Relaxed structures from a DFT study of SiICH3 adsorbed on Si-terminated HfSi(210) (axes b < c < a)

They can include metastable forms and reference structures, such as a clean host or a free molecule. Learned potentials proposed many of the starting structures, and made any amorphous part.

A slab (CH3Hf24ISi25), relaxed in rev-vdW-DF2 with the first 20 atoms held:
54
Lattice="11.48 0 0 -4.7718 9.3161 0 0 0 22.5" pbc="T T F"
Si 0.788 1.233 6
Si 4.815 4.577 6
Si -1.598 5.891 6
Si 2.429 9.235 6
Hf 9.566 1.217 6.156
Hf 3.223 2.393 6.156
Hf 7.18 5.875 6.156
Hf 0.837 7.051 6.156
Hf 6.514 2.595 6.669
Hf 0.172 3.771 6.669
Hf 4.129 7.253 6.669
Hf -2.214 8.428 6.669
Si 4.923 0.411 6.825
Si 8.95 3.754 6.825
Si 2.537 5.069 6.825
Si 6.564 8.412 6.825
Si 2.329 3.303 8.543
Si 7.395 4.618 8.543
Si -0.057 7.961 8.543
Si 5.009 9.276 8.543
Hf 2.304 9.267 8.748
Hf 0.749 1.103 8.755
Hf 4.682 4.61 8.761
Hf -1.647 5.763 8.765
Hf 9.184 2.487 9.242
Hf 1.639 6.011 9.226
Hf 6.794 7.144 9.244
Hf 4.024 1.337 9.265
Si 6.455 2.52 9.346
Si 0.083 3.76 9.35
Si 4.07 7.178 9.36
Si -2.308 8.414 9.396
Hf 2.237 3.353 11.208
Hf 7.385 4.519 11.184
Hf -0.119 7.935 11.171
Hf 5.004 9.18 11.183
Si -0.147 2.065 11.284
Si 4.979 3.295 11.322
Si 2.586 7.968 11.335
Si -2.53 6.729 11.358
Hf 6.815 1.24 11.603
Hf -0.785 4.748 11.633
Hf 4.36 5.878 11.629
Hf 1.608 0.094 11.795
Si 6.65 7.168 12.039
Si 4.152 1.081 12.052
Si 9.084 2.546 12.069
Si 1.61 5.866 12.051
Si 2.861 2.479 13.578
I 1.356 0.45 14.682
H 4.786 3.399 14.815
C 3.945 2.752 15.112
H 4.337 1.813 15.522
H 3.359 3.266 15.889

A slab (CH3Hf24ISi25), relaxed in rev-vdW-DF2 with the first 20 atoms held:
54
Lattice="11.48 0 0 -4.7718 9.3161 0 0 0 22.5" pbc="T T F"
Si 0.788 1.233 6
Si 4.815 4.577 6
Si -1.598 5.891 6
Si 2.429 9.235 6
Hf 9.566 1.217 6.156
Hf 3.223 2.393 6.156
Hf 7.18 5.875 6.156
Hf 0.837 7.051 6.156
Hf 6.514 2.595 6.669
Hf 0.172 3.771 6.669
Hf 4.129 7.253 6.669
Hf -2.214 8.428 6.669
Si 4.923 0.411 6.825
Si 8.95 3.754 6.825
Si 2.537 5.069 6.825
Si 6.564 8.412 6.825
Si 2.329 3.303 8.543
Si 7.395 4.618 8.543
Si -0.057 7.961 8.543
Si 5.009 9.276 8.543
Hf 4.688 4.614 8.744
Hf 0.739 1.11 8.769
Hf -1.646 5.758 8.76
Hf 2.302 9.27 8.755
Hf 4.026 1.335 9.242
Hf 1.64 5.995 9.236
Hf 6.795 7.15 9.239
Hf 9.184 2.494 9.259
Si 4.068 7.18 9.345
Si -2.306 8.415 9.349
Si 6.449 2.519 9.354
Si 0.079 3.769 9.398
Hf 2.257 3.34 11.187
Hf 7.36 4.521 11.221
Hf -0.136 7.999 11.183
Hf 5.02 9.15 11.173
Si -0.097 2.067 11.346
Si 4.939 3.312 11.328
Si -2.531 6.743 11.29
Si 2.58 7.979 11.345
Hf 1.603 0.071 11.636
Hf 6.726 1.235 11.62
Hf 4.369 5.903 11.619
Hf -0.807 4.741 11.803
Si 9.093 2.382 12
Si 1.641 5.856 12.031
Si 6.669 7.208 12.05
Si 3.993 1.196 12.072
Si 8.135 3.88 13.597
I -1.069 5.104 14.689
H 6.919 2.224 14.981
C 7.78 2.886 15.177
H 8.636 2.279 15.495
H 7.506 3.574 15.991

A slab (CH3Hf24ISi25), relaxed in rev-vdW-DF2 with the first 20 atoms held:
54
Lattice="11.48 0 0 -4.7718 9.3161 0 0 0 22.5" pbc="T T F"
Si 0.788 1.233 6
Si 4.815 4.577 6
Si -1.598 5.891 6
Si 2.429 9.235 6
Hf 9.566 1.217 6.156
Hf 3.223 2.393 6.156
Hf 7.18 5.875 6.156
Hf 0.837 7.051 6.156
Hf 6.514 2.595 6.669
Hf 0.172 3.771 6.669
Hf 4.129 7.253 6.669
Hf -2.214 8.428 6.669
Si 4.923 0.411 6.825
Si 8.95 3.754 6.825
Si 2.537 5.069 6.825
Si 6.564 8.412 6.825
Si 2.329 3.303 8.543
Si 7.395 4.618 8.543
Si -0.057 7.961 8.543
Si 5.009 9.276 8.543
Hf 4.69 4.633 8.727
Hf 0.737 1.115 8.757
Hf -1.642 5.77 8.755
Hf 2.304 9.268 8.757
Hf 4.024 1.327 9.211
Hf 1.647 6.002 9.235
Hf 6.788 7.149 9.243
Hf 9.182 2.48 9.255
Si 0.074 3.758 9.349
Si -2.317 8.419 9.345
Si 6.456 2.52 9.375
Si 4.073 7.185 9.418
Hf 2.228 3.343 11.187
Si 4.902 3.306 11.151
Hf 7.363 4.562 11.18
Hf -0.145 8.021 11.174
Hf 4.986 9.209 11.203
Si -2.534 6.756 11.333
Si -0.135 2.083 11.353
Si 2.574 7.983 11.377
Hf 1.598 0.104 11.62
Hf -0.808 4.752 11.618
Hf 6.727 1.276 11.723
Hf 4.374 5.847 11.804
Si 3.982 1.225 12.047
Si 1.563 5.886 12.03
Si 6.66 7.237 12.049
Si 9.071 2.551 12.051
Si 6.667 3.145 13.589
I 4.365 4.569 14.457
H 7.718 5.108 14.819
H 8.704 3.615 14.937
C 7.68 4.018 14.956
H 7.226 3.805 15.935

A slab (CH3Hf24ISi25), relaxed in rev-vdW-DF2 with the first 20 atoms held:
54
Lattice="11.48 0 0 -4.7718 9.3161 0 0 0 22.5" pbc="T T F"
Si 0.788 1.233 6
Si 4.815 4.577 6
Si -1.598 5.891 6
Si 2.429 9.235 6
Hf 9.566 1.217 6.156
Hf 3.223 2.393 6.156
Hf 7.18 5.875 6.156
Hf 0.837 7.051 6.156
Hf 6.514 2.595 6.669
Hf 0.172 3.771 6.669
Hf 4.129 7.253 6.669
Hf -2.214 8.428 6.669
Si 4.923 0.411 6.825
Si 8.95 3.754 6.825
Si 2.537 5.069 6.825
Si 6.564 8.412 6.825
Si 2.329 3.303 8.543
Si 7.395 4.618 8.543
Si -0.057 7.961 8.543
Si 5.009 9.276 8.543
Hf 4.684 4.62 8.741
Hf 0.741 1.105 8.763
Hf -1.649 5.765 8.755
Hf 2.304 9.265 8.755
Hf 9.178 2.487 9.249
Hf 1.644 6.009 9.227
Hf 4.031 1.334 9.27
Si 6.455 2.523 9.344
Si 0.07 3.764 9.346
Hf 6.791 7.143 9.252
Si 4.076 7.173 9.407
Si -2.306 8.415 9.354
Hf 2.211 3.346 11.188
Si 4.969 3.291 11.214
Hf 7.379 4.523 11.19
Hf -0.131 7.974 11.177
Hf 4.996 9.19 11.194
Si -0.152 2.063 11.34
Si -2.532 6.732 11.338
Si 2.585 7.967 11.349
Hf 1.603 0.083 11.629
Hf 6.778 1.241 11.612
Hf -0.792 4.747 11.63
Hf 4.372 5.854 11.789
Si 1.582 5.88 12.031
Si 4.086 1.14 12.134
Si 9.058 2.543 12.074
Si 6.67 7.223 12.059
Si 2.972 2.828 13.592
I 4.598 4.837 14.593
H 1.916 1.137 15.062
C 2.586 1.993 15.25
H 3.488 1.625 15.757
H 2.069 2.704 15.911

A slab (CH3Hf24ISi25), relaxed in rev-vdW-DF2 with the first 20 atoms held:
54
Lattice="11.48 0 0 -4.7718 9.3161 0 0 0 22.5" pbc="T T F"
Si 0.788 1.233 6
Si 4.815 4.577 6
Si -1.598 5.891 6
Si 2.429 9.235 6
Hf 9.566 1.217 6.156
Hf 3.223 2.393 6.156
Hf 7.18 5.875 6.156
Hf 0.837 7.051 6.156
Hf 6.514 2.595 6.669
Hf 0.172 3.771 6.669
Hf 4.129 7.253 6.669
Hf -2.214 8.428 6.669
Si 4.923 0.411 6.825
Si 8.95 3.754 6.825
Si 2.537 5.069 6.825
Si 6.564 8.412 6.825
Si 2.329 3.303 8.543
Si 7.395 4.618 8.543
Si -0.057 7.961 8.543
Si 5.009 9.276 8.543
Hf 2.303 9.29 8.721
Hf 0.74 1.108 8.758
Hf 4.69 4.605 8.75
Hf -1.646 5.765 8.761
Hf 4.03 1.341 9.241
Hf 6.798 7.142 9.247
Hf 9.176 2.483 9.252
Hf 1.657 5.987 9.259
Si 4.073 7.186 9.348
Si -2.309 8.417 9.346
Si 6.457 2.521 9.404
Si 0.076 3.756 9.353
Si 2.541 7.982 11.148
Hf 2.241 3.328 11.182
Hf 7.371 4.528 11.199
Hf -0.174 8.001 11.169
Hf 4.98 9.179 11.189
Si -0.156 2.071 11.345
Si 4.956 3.316 11.379
Si -2.543 6.733 11.355
Hf 1.585 0.079 11.627
Hf -0.835 4.721 11.625
Hf 4.343 5.92 11.673
Hf 6.747 1.184 11.76
Si 3.967 1.196 12.059
Si 9.037 2.55 12.055
Si 1.525 5.858 12.088
Si 6.664 7.193 12.068
Si 3.033 6.625 13.877
I 2.371 9.173 14.497
H 2.6 4.76 15.436
C 2.476 5.851 15.517
H 1.429 6.075 15.759
H 3.114 6.214 16.337
